When cubic HfN in Fm$\bar{3}$m, cubic (fully relaxed (110)[1$\bar{1}$0] shear deformation) is calculated with r2SCAN (remark: past the first instability in r2SCAN), the d(Hf–N) of the most stretched bond at shear strain γ = 10.5% is 2.405 angstrom, the d(Hf–N) of the most stretched bond at shear strain γ = 14% is 2.465 angstrom, the d(Hf–N) of the most stretched bond at shear strain γ = 16.2% is 2.506 angstrom, the d(Hf–N) of the most stretched bond at shear strain γ = 17.5% is 2.530 angstrom, the d(Hf–N) of the most stretched bond at shear strain γ = 19.2% is 2.564 angstrom and the d(Hf–N) of the most stretched bond at shear strain γ = 21% is 2.597 angstrom.